Computed values

Compound & System & Functional & Remark & Result \\
\hline
α-cristobalite SiO2(101) with 4.9 Cl per nm² & etch step (*O)2SiCl2 + HF(g) → (*O)SiCl2F + *OH (HF breaking the Si-O back bond; once the site has reacted with 1 HCl), 1.63 nm² cell & r2SCAN+rVV10 & - & r(Si–F) (newly formed bond, product) 1.60 Å; r(O–H) (newly formed bond, product) 0.97 Å \\
Si0.5Ge0.5(100)(2×1) with one F per dimer atom & etch step (*GeF)(*Si)2SiF + F(g) → (*GeF)(*Si)SiF2 + *Si• (F• breaking the Si-Si back bond), before the step the site Si has bonds of 1.59 (to F), 2.35 and 2.36 (to Si) and 2.47 Å (to Ge), 1.22 nm² slab cell & r2SCAN+rVV10 & its electronic state is in doubt; one random arrangement of the alloy & length of the Si–F bond formed in the reaction, in the product geometry 1.59 Å \\